When tetragonal Ga3Co (P42/mnm, tetragonal) (-1.5% uniaxial strain along [001]) is calculated with PBE, the energy relative to the unstrained cell is 1.108 meV/atom and the uniaxial stress, positive in tension is -1.575 GPa. When tetragonal LaOF (P4/nmm) (-2.4% uniaxial strain along [110]) is calculated with PBEsol, the energy relative to the unstrained cell is 5.544 meV/atom and the uniaxial stress, positive in tension is -4.468 GPa.